DFT results

r²SCAN+rVV10 run on C8H20AuClN4O2 (C2/c) finished: avg. Bader charge (N) = -1.32 e, avg. Bader charge (H) = 0.19 e, avg. Bader charge (Au) = 0.13 e, avg. Bader charge (C) = 0.57 e, avg. Bader charge (O) = -1.18 e, avg. Bader charge (Cl) = -0.75 e
r2SCAN run on yttrium monoselenide (P6_3/mmc) finished: real part of the dielectric constant at a wavelength of 633 nm = -8.6, ε2 at 633 nm = 8.9